gas-phase reaction Ti(OtBu)4 + H2S → Ti(OtBu)3(SH) + tBuOH; transition-state theory on r2SCAN-D4//PBE0-D3(BJ) (remark: not checked against measurements; the saddle lies below the separated products; the barrier from the reactants' complex may be much higher); decadic logarithm of the rate per molecule (s⁻¹) at T = 200 °C with 100 Pa of the co-reactant: -1.3; decadic logarithm of the rate per molecule (s⁻¹) at T = 300 °C with 100 Pa of the co-reactant: -0.8; decadic logarithm of the rate per molecule (s⁻¹) at T = 400 °C with 100 Pa of the co-reactant: -0.4
gas-phase reaction WCl(NH2)5 → W(NH2)5 + Cl; a collision-limit estimate on ωB97M-V//PBE0-D3(BJ) (remark: not checked against measurements); upper-limit estimate of log10(k∞ / s⁻¹) at T = 200 °C: -10.3; upper-limit estimate of log10(k∞ / s⁻¹) at T = 300 °C: -5.4; upper-limit estimate of log10(k∞ / s⁻¹) at T = 400 °C: -1.9
a free-standing (111) film of 8 cation layers cut from polar orthorhombic (Pca21) HfO2, polar axis c, with 1 × (F⁻ added on the positive face and O replaced by F on the negative face) per 45 Å² cell; r2SCAN+rVV10 (remark: not checked against measurements); γ_surf (mean of both faces, relative to the crystal and free HF and H2O at 0 K): 1.12 J/m^2; total energy referenced to the monoclinic (P21/c) bulk crystal and isolated HF and H2O at T = 0 K: 241.2 meV per cation; ΔE_bulk of the parent phase relative to the m-phase (P21/c): 44.8 meV per cation; reaction energy ΔEr of the bare film with HF, releasing H2O, per pair of charges placed on the faces (negative if exothermic): -4.264 eV; vacuum-level shift on going from the negatively to the positively polarised face: 0.85 eV; ionisation energy change ΔIE from the bare film (bulk band-edge reference, two-face average): 0.20 eV
OH⁻-mediated Ge–O cleavage of Ge(OH)3-OSiH3, a cluster model of oxidized SiGe, in aqueous solution, 3 additional explicit H₂O, etchant at 1 mol L⁻¹, associative reaction path; DLPNO-CCSD(T)/CBS//B3LYP-D4 plus ωB97M-V/SMD solvation (remark: this method missed its lab check); ΔG‡(25 °C, largest rise from reactants or any earlier minimum): 38.7 kJ mol⁻¹; per-bond log10 TST rate (rate in s⁻¹) for 1 M etchant at T = 25 °C: 6.0
Mo(110), with half a layer of O in threefold hollows (2×1), Cl atom (in Cl4Ta; bonded to Ta; one of 2 alike) of reacted TaCl5 (split into Cl4Ta (on Mo and O) and Cl (on Mo)), coverage 0.89 per nm²; r2SCAN on r2SCAN+rVV10 geometries (remark: other products may be lower); ground-state Bader charge of Cl: -0.54 e; Bader charge on Cl in the core-hole state, including the charge of the hole: 0.04 e; core-hole-induced increase in the adsorbate's Bader electron count (overestimates CT): 0.79; initial-state ΔBE(Cl 2p3/2) range across like atoms (max − min): 0.06 eV
alpha-cristobalite SiO2 (101) surface carrying 4.9 × 10¹⁴ single silanols/cm², band of the Si-O stretch of O bonded to Hf and Si (mixed with the Hf-O stretch of O bonded to Hf and Si; one mode per cell) at the reacting site after the step O-H* + HfCl4 → O-HfCl3* + HCl, cell area 1.6 nm²; r2SCAN+rVV10 (remark: not checked against measurements; the product may have lower forms); integrated IR absorption intensity per cell, polarised along the surface normal: 360 km/mol
β-silicon nitride, Ag(i), M_tot = 1 μ_B at q = 0, M_tot = 0 μ_B at q = -1; r²SCAN (remark: such values missed their lab check); reorganization energy in charge state 0, from the optimized geometry of charge state -1: 0.92 eV; Huang–Rhys factor in charge state 0, starting from the geometry of charge state -1: 16; ħω_eff, charge state q = 0, along the 0/-1 configuration coordinate: 48 meV; reorganization energy in charge state -1, from the optimized geometry of charge state 0: 0.79 eV; Huang–Rhys factor in charge state -1, starting from the geometry of charge state 0: 14; ħω_eff, charge state q = -1, along the 0/-1 configuration coordinate: 46 meV
gaseous B(GeH3)Cl2, name: dichloro(germyl)borane; B2GP-PLYP-D3(BJ)//ωB97X-D3(BJ) (remark: not checked against measurements); VIE: 10.39 eV; adiabatic ionization energy: 9.48 eV; vertical EA: 0.27 eV; AEA: 0.71 eV; vertical electron detachment energy of the anion: 1.37 eV
bare (0001) face of ruthenium, methoxo(methyl)bis(methylcyclopentadienyl)hafnium adsorbed on a full inhibitor layer of trimethoxy(propyl)silane (bound by Si(nPr)(OMe)3 → SiC6H15O3* + ½ H2; 1.9 per nm²), 1.57 nm² supercell; transition-state theory on r2SCAN+rVV10 (remark: not checked against measurements; with estimated vibrations); Arrhenius parameter Ea of molecular desorption at 250 °C: 0.70 eV; log10 of the prefactor of molecular desorption in s⁻¹ at 250 °C: 18.8; lg(k_des/s⁻¹), molecular desorption, T = 150 °C: 10.4; lg(k_des/s⁻¹), molecular desorption, T = 250 °C: 12.0; lg(k_des/s⁻¹), molecular desorption, T = 350 °C: 13.1
a-InGaZnO4 model prepared by cooling at 3 K/ps, O atom (neighbours Ga at 1.87 Å (which has 4 O), In at 2.17 Å (5 O), In at 2.20 Å (5 O), Zn at 2.36 Å (4 O)), melt-quench model no. 3, without defects, 1 eV smearing, energy calibration from the experimental ZnO peak position; LAK with a full core hole on r2SCAN geometries (remark: not checked against measurements; a learned potential made the glass); maximum cross-section σ_max of the 1st of 3 O K-edge absorption peaks: 1.07 Mb; X-ray absorption cross-section σ at the 2nd of 3 O K-edge peaks: 0.74 Mb; absolute height of the 3rd of 3 oxygen K-edge absorption peaks: 0.39 Mb
clean Si(100) p(2×2) with asymmetric dimers, etch step CCl4(g) → CCl (on 3 Si) + 3 Cl (each on 1 Si), with the surface's Si-Si parted (CCl4 breaking its C-Cl bond), 1.18 nm² surface cell; transition-state theory on RPBE//r2SCAN+rVV10 (remark: not checked against measurements); log10(rate/s⁻¹) per free site, from the gas at 1 Torr and 600 °C: 0.8
cubic copper (Fm-3m, No. 225), S–vacancy complex, S in 12-fold Cu coordination; r²SCAN; S vibrational energy ħω (lowest of three modes, frozen host lattice): 14 meV; S LVM energy (middle of 3 modes, fixed host): 14 meV; highest vibrational mode energy ħω of S (host atoms fixed): 14 meV
gaseous MoO2(Me-amd), name: (N,N'-dimethylacetamidinato)dioxomolybdenum; ωB97M-V without VV10//ωB97X-D3(BJ); net dipole moment: 7.72 D
AlH2(N(CH3)3) adsorbed on Al-terminated Al3Ti(110); rev-vdW-DF2; q_ads (Bader): -0.62 e; ΔΦ (after minus before adsorption) at one adsorbate per 1.4 nm²: -1.21 eV; largest harmonic frequency of the adsorbed species: 3051 cm-1
Si0.5Ge0.5 (100) (2x1, H termination, 1 H/dimer atom), reaction Si-H* + AlMe3 → Si-AlMe2* + CH4 (ligand exchange on a hydrogen-ended surface), 1.22 nm² surface cell; rev-vdW-DF2//r2SCAN+rVV10 (remark: not checked against measurements; one random arrangement of the alloy); pre-reaction adsorption energy, negative when bound: -0.47 eV; E(separated products) − E(separated reactants): -0.73 eV; reaction energy to the adsorbed product state, referenced to the separated reactants, before desorption: -0.88 eV; desorption energy E_des (gaseous product): 0.16 eV
isolated Cr⁰–Xe⁰ atom pair, lowest state found, impact parameter b = 0, vs. Ecm; scalar-relativistic PBE0 (remark: not checked against measurements); distance of closest approach at 1000 eV: 0.618 Å; distance of closest approach at 3000 eV: 0.4399 Å
cubic cobalt disilicide (Fm-3m, No. 225), freestanding (111) thin film (t = 1.84 nm), 18 atomic layers thick, terminated on each side by Si 0.77 Å above the next Co plane before relaxation, current in the [10-1] direction at 300 K; r²SCAN (remark: not checked against measurements); ballistic conductance per unit width at E − EF = -0.2 eV: 19.3 G₀/nm; ballistic conductance per unit width at E − EF = -0.1 eV: 19.6 G₀/nm; ballistic conductance per unit width at E − EF = +0.1 eV: 18.6 G₀/nm; ballistic conductance per unit width at E − EF = +0.2 eV: 15.7 G₀/nm
a free-standing (110) film of 4 cation layers cut from rutile (P42/mnm) TiO2, at +2% biaxial strain, bare; PBEsol on r2SCAN+rVV10 geometries (remark: not checked against measurements; these methods wrongly put other TiO2 phases below rutile); energy relative to the bulk rutile (P42/mnm) phase without strain: 217.6 meV per cation; energy of the equally strained crystal that it was cut from relative to the bulk rutile (P42/mnm) phase without strain: 50.3 meV per cation
adsorbate-free W (110) facet, N atom (in C6H17N3Si; bonded to 2 C and Si, and to W of the surface; N-C 1.47 Å, N-Si 1.92 Å, N-surface W 2.20 Å) of reacted SiH(NMe2)3 (split into C6H18N3Si (on W) and H (on W)), at a coverage of 0.88/nm²; RPBE ΔSCF on r2SCAN+rVV10 geometries (remark: its lab check passed, but had no case like this; other products may be lower); N 1s binding energy (referenced to the Fermi level, calibrated to one measured line): 399.07 eV
reaction HI* + O* → OH* + I* on Al-terminated θ-CuAl2(001); harmonic transition-state theory on optB88-vdW//rev-vdW-DF2 (remark: the same calculation in rev-vdW-DF2 missed its lab check on barriers; a lower minimum than the products' lies just after the saddle); log10 of the site-normalized backward rate constant in s⁻¹ at unit coverages, 300 °C: 6.5
gaseous GeMe3(NH2), name: aminotrimethylgermane; binary-encounter-Bethe (BEB) theory on Hartree-Fock orbitals with an ωB97M-V threshold (remark: not checked against measurements); total ionisation cross section σ_ion for 70 eV electrons: 14.8 Å²; total ionisation cross section σ_ion for 100 eV electrons: 14.3 Å²; total ionisation cross section σ_ion for 200 eV electrons: 11.2 Å²; total ionisation cross section σ_ion for 500 eV electrons: 6.47 Å²; total ionisation cross section σ_ion for 1000 eV electrons: 3.90 Å²
one Sc atom on a substrate-free 1H-WS2 single layer with an isolated S vacancy in the upper atomic plane of S, adsorbed from below; r2SCAN+rVV10; Bader charge on the Sc atom: 1.43 e; Sc magnetic moment (Hirshfeld): 0.83 μ_B; N↑ − N↓: 1 μ_B; d_min(Sc–S): 2.41 Å; d_min(Sc–W): 3.17 Å
3C-silicon carbide, Sb(Si), charge state +1, free-carrier scattering neglected; PBEsol (partly with r2SCAN force constants) + T-matrix and Boltzmann transport (remark: the same calculation in r2SCAN missed its lab check on dopants that give free carriers; the defect's scattering is probably a little low; may not be converged in the phonon mesh; from a small supercell, whose images affect the defect strongly); defect concentration giving ΔκL/κL,0 = −10% at 300 K: 1.6e+18 cm^-3; defect concentration giving ΔκL/κL,0 = −50% at 300 K: 5.1e+19 cm^-3
monoclinic arsenic telluride, Li(i), dopant-favourable growth limit, μ_Li − μ_Li(elemental) = -1.76 eV; r2SCAN+rVV10 with HSE06 band edges (remark: a lower state may be missing; not checked against measurements); E_f(q = +1, EF = E_VBM): 0.15 eV; E_f(q = -1, EF = E_VBM): 1.91 eV; energy of defect formation with the Fermi level at the gap centre: 0.54 eV
atomic O adsorbed on bare θ-TaN(0001), ending in Ta, surface coverage 1.12 /nm²; RPBE (remark: the surface is metastable, as it has a lower form); closest bonding distance of adsorbate O to surface Ta: 2.06 Å
reaction Mo(Cp)* → Mo* + (Cp)* on Mo/N-terminated β-Mo2N(001); RPBE//rev-vdW-DF2 (remark: no saddle, and the path may rise further; the top lies below the separated reactants or products); energy barrier of the proposed pathway from the adsorbed reactant: 1.60 eV
gas-phase dissociative electron attachment e⁻ + W(CO)5(CNMe) → W(CO)5 + CNMe⁻ (as loosely held pieces), CNMe: methyl isocyanide; r2SCAN-D4//ωB97X-D3(BJ) (remark: not checked against measurements); 0 K thermochemical threshold energy: 2.36 eV
amorphous GaZnO_x (Ga/Zn = 5/1), Ga atom (bonded to 4 O; to 5 O without the defect; 2.64 Å from the defect) at an O vacancy holding two H (charge +2; as one H on metal and a hydroxyl; the missing O was bonded to 2 Ga and 2 Zn; nearest metals Ga at 1.8 Å, Zn at 2.2 Å, Ga at 2.3 Å, Zn at 2.5 Å and Ga at 3.2 Å); LAK on r2SCAN geometries (remark: such values missed their lab check; a learned potential made the glass); ⁷¹Ga quadrupole coupling C_Q (eQV_zz/h): 23.7 MHz
rutile TiO2, (100) film clamped to the lattice of IrO2, space group Pnn2; DD-PBE0 on r2SCAN+rVV10 geometries (remark: not checked against measurements); theoretical electronic band gap: 3.35 eV
SiHCl adsorbed on Ni(111); rev-vdW-DF2 (remark: this method missed its lab check; some starts fell apart, so it may be short-lived); formation energy referenced to gas-phase SiH4, HCl and H2: -2.10 eV
sub-stoichiometric tetragonal Hf0.5Zr0.5O2 (P42/nmc) with 1.56% uncompensated vacancies on O sites, zero stress, one Hf16Zr16O63 special quasirandom structure (SQS); r²SCAN (remark: not checked against measurements); mean electronic dielectric constant: 5.09
amorphous GaZnO_x (Ga/Zn = 2/1), O atom (bonded to 3 Zn; 2.89 Å from the defect) at an O vacancy holding one H (charge +1; as H on metal; the missing O was bonded to 2 Ga and 2 Zn; nearest metals Ga at 1.8 Å, Zn at 2.1 Å, Ga at 2.4 Å, Zn at 2.6 Å and Ga at 3.4 Å); r²SCAN (remark: such values missed their lab check; a learned potential made the glass); ¹⁷O C_Q: 5.02 MHz; asymmetry parameter of the nuclear quadrupole interaction: 0.22